DFT results

Within DFT-r2SCAN, an extra La atom in amorphous HfSiO4 (charge +1, mean over cells' lowest sites) (remark: this method missed its lab check; a learned potential made the glass; charge or spin leaves the guest in some cells) is found to have a shortest La–X distance (X = any atom) of 2.41 Å.